Calculated properties

According to r2SCAN+rVV10, the (112) surface of K2OsO2Cl4 (space group I4/mmm) has a surface energy per unit area of 0.21 J/m2.
At the r2SCAN+rVV10 level, a (311) slab of rock salt potassium iodide shows a surface energy per unit area of 0.28 J/m2. Experiment gives KI (Fm-3m) a surface energy of 0.139 J/m² ((001) face, extrapolated to 0 K, cleavage or contact angle).
At the DFT-r2SCAN level, a (112) slab of perovskite holmium scandium oxide shows a surface energy per unit area of 1.36 J/m2.
At the DFT-r2SCAN level, a (11-20) slab of calciotantite (CaTa4O11) shows a surface energy per unit area of 1.05 J/m2.